lithium thiogallate in P4̄m2, No. 115 was studied in DFT-PBEsol, where its formation energy equals -1.03 eV/atom. Within PET-OMAD-S (machine-learned potential), In₂CdSiAsP₃ in Cm, No. 8 is found to have a shear modulus (Hill average) of 32.23 GPa, a Young's modulus (Hill average) of 83.50 GPa, a highest zone-centre vibration of the computed cell of 449.3 cm⁻¹, an energy of mixing from CdIn2SiAs4 and CdIn2SiP4 in the I-42m structure of 2.421 meV/atom, a Poisson's ratio (Hill average) of 0.295 and a longitudinal speed of sound in a polycrystal of 4.861 km/s. Within DFT-HSE06, Al₃CuPt₄ in P4/mmm, No. 123 (on the lattice of Ni4CuAl3) is found to have a calculated band gap of 0.00 eV. Within GFN1-xTB (tight binding), Ge₂Sn₃ in R3m, No. 160 (remark: without LO-TO splitting) is found to have a highest zone-center phonon of 242 cm-1. ZnBeS₂ in I4̄2d, No. 122 was studied in DFT-PBEsol, where its elastic constant C13 equals 66.66 GPa, its elastic constant C33 equals 125.5 GPa, its elastic constant C44 equals 62.73 GPa, its Poisson's ratio (Hill average) equals 0.270, its longitudinal speed of sound in a polycrystal equals 6.597 km/s and its transverse speed of sound in a polycrystal equals 3.704 km/s. SnCoLa₃ in Pm3̄m, No. 221 (+0.8% biaxial strain in the (111) plane) was studied in SevenNet-l3i5 (machine-learned potential), where its volume equals 31.2 Å³/atom. Within rVV10, In₃Te₄ in R3̄m, No. 166 (+0.5% biaxial strain in the (0001) plane) is found to have a lowest optical phonon at the zone centre (negative if imaginary) of 14.61 cm⁻¹. TiZr4 in I4/m was studied in DFT-HSE06, where its volume equals 22.1 Å³/atom. Cd₃MgTe₄ in P3m1, No. 156 (-1% uniaxial strain along [1-100]) was studied in DFT-HSE06 (remark: without LO-TO splitting), where its highest zone-center phonon equals 259 cm-1. Within WC, ZnMg₄O₅ in I4/m, No. 87 is found to have a calculated band gap of 3.25 eV. Within DFT-HSE06, IrTaGe in F4̄3m, No. 216 is found to have a calculated smallest direct gap of 2.476 eV. CuYGe in P6₃mc, No. 186 was studied in DFT-HSE06, where its volume equals 19.1 Å³/atom. Within DFT-r2SCAN, cupric oxide in P4₂/mmc, No. 131 (-1.2% uniaxial strain along [001]) is found to have a mean transverse strain of 0.538 %. HfAu₃NaTe₄ in P4̄3m, No. 215 was studied in DFT-r2SCAN, where its density equals 7.730 g/cm³, its mean distance to the nearest neighbour equals 2.775 Å, its lattice constant a equals 6.541 Å and its mean distance from the Hf site to its 4 nearest neighbours equals 2.729 Å. Within MS0, Cu₂SiS₃ in Imm2, No. 44 (-1.5% biaxial strain in the (010) plane) is found to have an energy relative to the unstrained cell of 4.985 meV/atom and a mean in-plane stress, positive in tension of -2.514 GPa. Within DFT-r2SCAN, Sr2SnO4 in Cmce is found to have a static dielectric constant of 17.8.